Calculated properties

crystal	space group	theory	result
Cu2BeSiSe4	I-4	hybrid DFT (HSE06)	hole Fermi surface complexity factor (HSE06) 0.9; HSE06 hole effective mass along the lightest direction 0.49 m_e; HSE06-calculated hole mass mh along the highest-mass direction 0.72 m_e; HSE06 minimum direct VB1–VB2 splitting near the VBM 0.14 eV; assured valence-band Fermi surface complexity factor Nv*K* from HSE06 0.9; assured hole density-of-states effective mass (HSE06) 0.59 m_e
SrBePF	P4/nmm	hybrid DFT (HSE06)	hole Fermi surface complexity factor (HSE06) 5.5; HSE06 hole effective mass along the lightest direction 0.41 m_e; HSE06 minimum direct VB1–VB2 splitting near the VBM 0.05 eV; assured valence-band Fermi surface complexity factor Nv*K* from HSE06 4.7; assured hole density-of-states effective mass (HSE06) 1.68 m_e
In2Se2S	I41md	hybrid DFT (HSE06)	hole Fermi surface complexity factor (HSE06) 1.1; HSE06 hole effective mass along the lightest direction 0.58 m_e; HSE06-calculated hole mass mh along the highest-mass direction 2.80 m_e; HSE06 minimum direct VB1–VB2 splitting near the VBM 0.09 eV; assured valence-band Fermi surface complexity factor Nv*K* from HSE06 1.1; assured hole density-of-states effective mass (HSE06) 0.83 m_e
Ag2BeSiSe2S2	C2	hybrid DFT (HSE06)	hole Fermi surface complexity factor (HSE06) 1.1; HSE06 hole effective mass along the lightest direction 0.72 m_e; HSE06-calculated hole mass mh along the highest-mass direction 1.22 m_e; HSE06 minimum direct VB1–VB2 splitting near the VBM 0.12 eV; assured valence-band Fermi surface complexity factor Nv*K* from HSE06 1.1; assured hole density-of-states effective mass (HSE06) 1.04 m_e
ZnBeS2	I-42d	hybrid DFT (HSE06)	hole Fermi surface complexity factor (HSE06) 1.7; HSE06 hole effective mass along the lightest direction 0.81 m_e; HSE06-calculated hole mass mh along the highest-mass direction 0.87 m_e; HSE06 minimum direct VB1–VB2 splitting near the VBM 0.01 eV; assured valence-band Fermi surface complexity factor Nv*K* from HSE06 1.7; assured hole density-of-states effective mass (HSE06) 1.20 m_e
Al3AsS3	P3m1	hybrid DFT (HSE06)	hole Fermi surface complexity factor (HSE06) 2.9; HSE06 hole effective mass along the lightest direction 0.32 m_e; HSE06 minimum direct VB1–VB2 splitting near the VBM 0.21 eV; assured valence-band Fermi surface complexity factor Nv*K* from HSE06 2.9; assured hole density-of-states effective mass (HSE06) 0.99 m_e
ordered In0.5Ga0.5P	Pmc21	hybrid DFT (HSE06)	hole Fermi surface complexity factor (HSE06) 1.1; HSE06 hole effective mass along the lightest direction 0.27 m_e; HSE06-calculated hole mass mh along the highest-mass direction 1.00 m_e; HSE06 minimum direct VB1–VB2 splitting near the VBM 0.04 eV; assured valence-band Fermi surface complexity factor Nv*K* from HSE06 1.1; assured hole density-of-states effective mass (HSE06) 0.54 m_e
Ag2ZnBe3Al2Te8	P1	hybrid DFT (HSE06)	hole Fermi surface complexity factor (HSE06) 0.9; HSE06 hole effective mass along the lightest direction 0.35 m_e; HSE06-calculated hole mass mh along the highest-mass direction 1.06 m_e; HSE06 minimum direct VB1–VB2 splitting near the VBM 0.08 eV; assured valence-band Fermi surface complexity factor Nv*K* from HSE06 0.9; assured hole density-of-states effective mass (HSE06) 0.47 m_e
MgBeTe2	I-42d	hybrid DFT (HSE06)	hole Fermi surface complexity factor (HSE06) 1.1; HSE06 hole effective mass along the lightest direction 0.56 m_e; HSE06-calculated hole mass mh along the highest-mass direction 0.65 m_e; HSE06 minimum direct VB1–VB2 splitting near the VBM 0.02 eV; assured valence-band Fermi surface complexity factor Nv*K* from HSE06 1.1; assured hole density-of-states effective mass (HSE06) 0.64 m_e
ordered Ga0.75Al0.25N	Amm2	hybrid DFT (HSE06)	hole Fermi surface complexity factor (HSE06) 1.4; HSE06 hole effective mass along the lightest direction 0.45 m_e; HSE06-calculated hole mass mh along the highest-mass direction 2.13 m_e; HSE06 minimum direct VB1–VB2 splitting near the VBM 0.11 eV; assured valence-band Fermi surface complexity factor Nv*K* from HSE06 1.4; assured hole density-of-states effective mass (HSE06) 1.15 m_e
ZnInGaP4H4	P-421m	hybrid DFT (HSE06)	hole Fermi surface complexity factor (HSE06) 5.5; HSE06 hole effective mass along the lightest direction 0.49 m_e; HSE06 minimum direct VB1–VB2 splitting near the VBM 0.04 eV; assured valence-band Fermi surface complexity factor Nv*K* from HSE06 5.5; assured hole density-of-states effective mass (HSE06) 2.26 m_e
SrMgSbCl	R-3m	hybrid DFT (HSE06)	hole Fermi surface complexity factor (HSE06) 2.6; HSE06 hole effective mass along the lightest direction 0.34 m_e; HSE06 minimum direct VB1–VB2 splitting near the VBM 0.27 eV; assured valence-band Fermi surface complexity factor Nv*K* from HSE06 2.6; assured hole density-of-states effective mass (HSE06) 0.95 m_e
CdBeTe2	Cc	hybrid DFT (HSE06)	hole Fermi surface complexity factor (HSE06) 0.9; HSE06 hole effective mass along the lightest direction 0.35 m_e; HSE06-calculated hole mass mh along the highest-mass direction 0.89 m_e; HSE06 minimum direct VB1–VB2 splitting near the VBM 0.04 eV; assured valence-band Fermi surface complexity factor Nv*K* from HSE06 0.9; assured hole density-of-states effective mass (HSE06) 0.47 m_e
ZnBeTe2	I-42d	hybrid DFT (HSE06)	hole Fermi surface complexity factor (HSE06) 2.1; HSE06 hole effective mass along the lightest direction 0.42 m_e; HSE06-calculated hole mass mh along the highest-mass direction 0.42 m_e; HSE06 minimum direct VB1–VB2 splitting near the VBM 0.00 eV; assured valence-band Fermi surface complexity factor Nv*K* from HSE06 2.1; assured hole density-of-states effective mass (HSE06) 0.69 m_e
Ag2GeBr4	Cm	hybrid DFT (HSE06)	hole Fermi surface complexity factor (HSE06) 1.1; HSE06 hole effective mass along the lightest direction 0.22 m_e; HSE06-calculated hole mass mh along the highest-mass direction 0.79 m_e; HSE06 minimum direct VB1–VB2 splitting near the VBM 0.46 eV; assured valence-band Fermi surface complexity factor Nv*K* from HSE06 1.1; assured hole density-of-states effective mass (HSE06) 0.33 m_e
AgSi2H2Br	P21/m	hybrid DFT (HSE06)	hole Fermi surface complexity factor (HSE06) 1.8; HSE06 hole effective mass along the lightest direction 0.60 m_e; HSE06-calculated hole mass mh along the highest-mass direction 36.71 m_e; HSE06 minimum direct VB1–VB2 splitting near the VBM 0.15 eV; assured valence-band Fermi surface complexity factor Nv*K* from HSE06 1.8; assured hole density-of-states effective mass (HSE06) 2.00 m_e
Mg3SeS2	Immm	hybrid DFT (HSE06)	hole Fermi surface complexity factor (HSE06) 4.1; HSE06 hole effective mass along the lightest direction 0.28 m_e; HSE06-calculated hole mass mh along the highest-mass direction 39.14 m_e; HSE06 minimum direct VB1–VB2 splitting near the VBM 0.13 eV; assured valence-band Fermi surface complexity factor Nv*K* from HSE06 2.6; assured hole density-of-states effective mass (HSE06) 1.27 m_e
chalcopyrite ZnSiAs2	I-42d	hybrid DFT (HSE06)	hole Fermi surface complexity factor (HSE06) 0.9; HSE06 hole effective mass along the lightest direction 0.29 m_e; HSE06-calculated hole mass mh along the highest-mass direction 0.43 m_e; HSE06 minimum direct VB1–VB2 splitting near the VBM 0.05 eV; assured valence-band Fermi surface complexity factor Nv*K* from HSE06 0.9; assured hole density-of-states effective mass (HSE06) 0.34 m_e
Cu2BeGeS4	I-4	hybrid DFT (HSE06)	hole Fermi surface complexity factor (HSE06) 1.0; HSE06 hole effective mass along the lightest direction 0.64 m_e; HSE06-calculated hole mass mh along the highest-mass direction 0.89 m_e; HSE06 minimum direct VB1–VB2 splitting near the VBM 0.10 eV; assured valence-band Fermi surface complexity factor Nv*K* from HSE06 1.0; assured hole density-of-states effective mass (HSE06) 0.77 m_e
Cu3Ga3Si5P8S4	I-4	hybrid DFT (HSE06)	hole Fermi surface complexity factor (HSE06) 5.1; HSE06 hole effective mass along the lightest direction 0.66 m_e; HSE06-calculated hole mass mh along the highest-mass direction 1.93 m_e; HSE06 minimum direct VB1–VB2 splitting near the VBM 0.00 eV; assured valence-band Fermi surface complexity factor Nv*K* from HSE06 4.1; assured hole density-of-states effective mass (HSE06) 2.13 m_e